With r²SCAN+rVV10, we obtain for a surface Mo atom (bonded to 10 Mo, and to C of the adsorbate; 0.1 Å above the adsorbate-free surface's top heavy atom) beside intact adsorbed HCHO on bare Mo(110) (coverage 0.89 per nm²) a shortest bond length Mo-Mo of 2.68 Å, a longest bond length Mo-Mo of 3.16 Å and a bond length Mo-C (to the adsorbate) of 2.45 Å.